DFT results

When the substitutional Cu-S pair (both on Ru sites) in ruthenium (No. 194) (96-site supercell, pair separation 3.42 Å, lattice-site separation 3.79 Å, 4 common host neighbors) is calculated with RPBE on rescaled r2SCAN geometries (remark: the same calculation in r2SCAN missed its lab check on indium's pairs in Cu and Ag), the E_bind (> 0 attractive, < 0 repulsive) is 0.071 eV.